Calculations on NdCu2BiO2Se2 (space group P4mm) with MACE-MPA-0 (machine-learned potential) yield a shear modulus (Hill average) of 29.03 GPa, a Young's modulus (Hill average) of 77.45 GPa, an elastic constant C11 of 143.8 GPa, an elastic constant C12 of 52.35 GPa, an elastic constant C13 of 55.37 GPa and an elastic constant C33 of 96.77 GPa.